formula & space group & method & result \\
\hline
fluoride garnet Na3Li3In2F12 & - & DFT (r2SCAN) & mean atoms-in-molecules (AIM) charge on Na 0.91 e; mean atoms-in-molecules (AIM) charge on Li 0.91 e; mean atoms-in-molecules (AIM) charge on In 2.18 e; mean atoms-in-molecules (AIM) charge on F -0.82 e \\
Sr3SbAs & P2_1/c & r2SCAN+rVV10 & mean atoms-in-molecules (AIM) charge on Sr 1.37 e; mean atoms-in-molecules (AIM) charge on Sb -2.06 e; mean atoms-in-molecules (AIM) charge on As -2.05 e \\
K3Bi3USe8 & R-3m & r2SCAN+rVV10 & mean atoms-in-molecules (AIM) charge on K 0.81 e; mean atoms-in-molecules (AIM) charge on Bi 1.20 e; mean atoms-in-molecules (AIM) charge on U 1.98 e; mean atoms-in-molecules (AIM) charge on Se -1.00 e \\
AgTi3S6 & P-31c & DFT (r2SCAN) & mean atoms-in-molecules (AIM) charge on Ag 0.58 e; mean atoms-in-molecules (AIM) charge on Ti 1.81 e; mean atoms-in-molecules (AIM) charge on S -1.00 e \\
Sc4GaAsTe2 & P2/m & DFT (r2SCAN) & mean atoms-in-molecules (AIM) charge on Sc 1.58 e; mean atoms-in-molecules (AIM) charge on Ga -1.85 e; mean atoms-in-molecules (AIM) charge on As -1.81 e; mean atoms-in-molecules (AIM) charge on Te -1.32 e \\
MnCu4Au & Pmmm & DFT (r2SCAN) & mean atoms-in-molecules (AIM) charge on Mn 0.63 e; mean atoms-in-molecules (AIM) charge on Cu -0.04 e; mean atoms-in-molecules (AIM) charge on Au -0.45 e \\
LuBe13 & Fm-3c & DFT (r2SCAN) & mean atoms-in-molecules (AIM) charge on Lu 1.59 e; mean atoms-in-molecules (AIM) charge on Be -0.12 e \\
VPd4Ag & Pmmm & DFT (r2SCAN) & mean atoms-in-molecules (AIM) charge on V 1.17 e; mean atoms-in-molecules (AIM) charge on Pd -0.32 e; mean atoms-in-molecules (AIM) charge on Ag 0.12 e \\
topaz (Al2SiO4F2) & - & DFT (r2SCAN) & mean atoms-in-molecules (AIM) charge on Al 2.62 e; mean atoms-in-molecules (AIM) charge on Si 3.33 e; mean atoms-in-molecules (AIM) charge on O -1.69 e; mean atoms-in-molecules (AIM) charge on F -0.91 e \\
Sr8Cu2Au & C2/m & DFT (r2SCAN) & mean atoms-in-molecules (AIM) charge on Sr 0.82 e; mean atoms-in-molecules (AIM) charge on Cu -2.13 e; mean atoms-in-molecules (AIM) charge on Au -2.32 e \\
C18H12N2O & Pc & r2SCAN+rVV10 & mean atoms-in-molecules (AIM) charge on C 0.16 e; mean atoms-in-molecules (AIM) charge on H 0.08 e; mean atoms-in-molecules (AIM) charge on O -1.23 e; mean atoms-in-molecules (AIM) charge on N -1.30 e \\
Ba3Tm4O9 & R32 & DFT (r2SCAN) & mean atoms-in-molecules (AIM) charge on Ba 1.53 e; mean atoms-in-molecules (AIM) charge on Tm 2.12 e; mean atoms-in-molecules (AIM) charge on O -1.45 e \\
Cs4CeNp3Se8 & R-3m & r2SCAN+rVV10 & mean atoms-in-molecules (AIM) charge on Cs 0.77 e; mean atoms-in-molecules (AIM) charge on Ce 1.80 e; mean atoms-in-molecules (AIM) charge on Np 1.81 e; mean atoms-in-molecules (AIM) charge on Se -1.29 e \\
Y2CuSn & Amm2 & DFT (r2SCAN) & mean atoms-in-molecules (AIM) charge on Y 1.61 e; mean atoms-in-molecules (AIM) charge on Cu -1.45 e; mean atoms-in-molecules (AIM) charge on Sn -1.77 e \\
Ca4Al6CrO16 & I-4 & DFT (r2SCAN) & mean atoms-in-molecules (AIM) charge on Ca 1.65 e; mean atoms-in-molecules (AIM) charge on Al 2.57 e; mean atoms-in-molecules (AIM) charge on Cr 2.19 e; mean atoms-in-molecules (AIM) charge on O -1.51 e \\
Sr4Ge5Si2 & P2/m & DFT (r2SCAN) & mean atoms-in-molecules (AIM) charge on Sr 1.35 e; mean atoms-in-molecules (AIM) charge on Ge -0.83 e; mean atoms-in-molecules (AIM) charge on Si -0.62 e \\